{"formula": "BaPdGa", "sg": "P-6m2", "xc": "SevenNet-l3i5 (machine-learned potential)", "remark": "without LO-TO splitting", "highest phonon wavenumber at q = 0 (without LO–TO splitting) [cm⁻¹]": 152}
{"formula": "Mg3HgS3Se", "sg": "Cm", "xc": "HSE", "average volume per atom [Å3/atom]": 24.3}
{"formula": "SrCaN4", "sg": "C2", "xc": "GGA-PBEsol", "E_form [eV atom⁻¹]": -0.63}
{"formula": "RbAuC2", "sg": "P4/mmm", "xc": "HSE", "ρ_calc [g/cm3]": 4.705, "average nearest-neighbor distance ⟨dNN⟩ [angstrom]": 1.935, "a [angstrom]": 4.557, "cell length c [angstrom]": 5.208, "average distance from the Rb site to its 8 nearest neighbors [angstrom]": 3.281}
{"formula": "Y3AgAuIn", "sg": "I4/mmm", "xc": "LAK", "computed band gap [eV]": 0.00}
{"formula": "SnPbGe7Si", "sg": "Cm", "xc": "BLYP", "E_form [eV atom⁻¹]": 0.09}
{"formula": "KRb3Pd2H4", "sg": "Amm2", "xc": "DD-RSH-CAM", "computed band gap [eV]": 2.21}
{"formula": "Sr2ZrSnO6", "sg": "C2/m", "xc": "TASK", "me* [m_0]": 0.52}
{"formula": "Mg2Cd2Se3S", "sg": "P1", "xc": "GGA-PBEsol", "bulk modulus B0 [GPa]": 24}
{"formula": "Sc2InGa3N6", "sg": "Pm", "xc": "r2SCAN+D3(BJ)-ATM", "E_form [eV atom⁻¹]": -0.80}
{"formula": "ZnSiPSb", "sg": "Cc", "xc": "GGA-PBEsol", "hole eff. mass (directional harmonic avg.) [m_0]": 0.179, "Hill shear modulus [GPa]": 41.79, "Hill-averaged Young's modulus [GPa]": 105.0, "highest Gamma-point phonon wavenumber of the calculated cell [cm⁻¹]": 457.5, "Poisson's ratio (Hill)": 0.257, "speed of sound (longitudinal, polycrystalline) [km/s]": 5.297}
{"formula": "AsH", "sg": "Ama2", "xc": "HSE06+D3(BJ)", "average volume per atom [Å3/atom]": 15.2}
{"formula": "Si2CGe", "sg": "Fmm2", "case": "-2.4% uniaxial strain along [001]", "xc": "GFN1-xTB (tight binding)", "average volume per atom [Å3/atom]": 17.6}
{"formula": "MgZn3Ge4As8", "sg": "P1", "xc": "HSE", "mean Mg–neighbor distance (4 nearest neighbors) [angstrom]": 2.584}
{"formula": "TiAu2", "sg": "I4/mmm", "case": "-1.2% biaxial strain in the (100) plane", "xc": "GGA-PBEsol", "remark": "without LO-TO splitting", "highest phonon wavenumber at q = 0 (without LO–TO splitting) [cm⁻¹]": 236}
{"formula": "InGaB2N4", "sg": "I-42m", "case": "+1.6% biaxial strain in the (110) plane", "xc": "HSE", "computed min. direct gap [eV]": 2.974}
{"formula": "inverse Heusler Ti2CoSi", "case": "on the lattice of Ti2CoGa", "xc": "HSEsol", "remark": "doubtful", "maximum atom-resolved spin moment [μ_B]": 1.727}
{"formula": "ZrIrP", "sg": "P-62m", "xc": "r²SCAN", "computed band gap [eV]": 0.00}
{"formula": "SrCuO6I", "sg": "P312", "case": "+1.5% uniaxial strain along [1-100]", "xc": "HSE", "remark": "doubtful: two programs disagree under PBEsol", "strain-induced change in total energy [meV per atom]": 1.454, "uniaxial normal stress (compression negative) [GPa]": 2.311}
{"formula": "Sr2YBiO6", "sg": "C2/m", "xc": "r²SCAN", "average distance from the Y site to its 4 nearest neighbors [angstrom]": 2.224}
{"formula": "FrAlS2", "sg": "C2/c", "case": "on the lattice of FrGaS2", "xc": "GGA-PBEsol", "computed band gap [eV]": 3.11}
{"formula": "Mg3Ir2RhGa3", "sg": "P-62m", "xc": "HSE12s+SOC", "computed band gap [eV]": 0.00}
{"formula": "Ca4TeSF4", "sg": "C2/m", "xc": "r²SCAN", "average volume per atom [Å3/atom]": 19.7}
{"formula": "SrMgAgSn2", "sg": "F222", "xc": "GGA-PBEsol", "D(E) averaged from about 0.4 eV below to about 0.4 eV above EF [states/eV per atom]": 0.242}